Simulation summary

AuCu3Sn4 in C2/m; PBE; DOS within ~0.2 eV of E_F 0.335 states/eV per atom
Ta₂Mo₃C₅ in P6̄m2, hexagonal; PBEsol; DOS within ~0.2 eV of E_F 0.419 states/eV per atom
TiWO5 in Amm2, -1.2% biaxial strain in the (001) plane; PBE (remark: doubtful); DOS within ~0.2 eV of E_F 0.083 states/eV per atom
PtGe in F4̄3m, cubic; revPBE; DOS within ~0.2 eV of E_F 0.447 states/eV per atom; Fermi-surface average of v_F 9.053 10⁵ m/s
Zn3Bi2 in Pn-3m, at 6 GPa; PBEsol (remark: doubtful); DOS within ~0.2 eV of E_F 0.229 states/eV per atom
PtNiCu₆ in P4/mmm, tetragonal, under biaxial strain of +3% in the (001) plane; PBE; DOS within ~0.2 eV of E_F 0.490 states/eV per atom; total energy per atom referenced to zero strain 6.295 meV per atom; average in-plane stress (tensile positive) 2.264 GPa
ZrNb₂MoN₄ in P2/m, monoclinic, ε_[010] = +1.6%, uniaxial; PBEsol; DOS within ~0.2 eV of E_F 0.290 states/eV per atom; total energy per atom referenced to zero strain 3.218 meV per atom; uniaxial stress (tension positive) 5.937 GPa
SrFeCO₂ in P4/mmm, tetragonal; PBEsol; DOS within ~0.2 eV of E_F 0.360 states/eV per atom; electron spin polarization in an energy window around E_F -1.72 %; max. atomic spin moment m_s 2.013 μB
Sc₂PCl in Fmmm, orthorhombic, at 3 gigapascals; r2SCAN; DOS within ~0.2 eV of E_F 0.634 states/eV per atom
WC-type MoP, +1.6% strain along [112̄0], no Poisson relaxation; r2SCAN; DOS within ~0.2 eV of E_F 0.398 states/eV per atom; Fermi-surface average of v_F 6.117 10⁵ m/s
MnFePtPd in Cmmm, orthorhombic, under biaxial strain of +2% in the (001) plane; PBEsol; DOS within ~0.2 eV of E_F 0.987 states/eV per atom; electron spin polarization in an energy window around E_F -50.56 %; max. atomic spin moment m_s 3.576 μB; total energy per atom referenced to zero strain 12.14 meV per atom; average in-plane stress (tensile positive) 6.911 GPa
PtO₂ in Fm3̄m, cubic; LDA; DOS within ~0.2 eV of E_F 0.539 states/eV per atom; Fermi-surface average of v_F 4.875 10⁵ m/s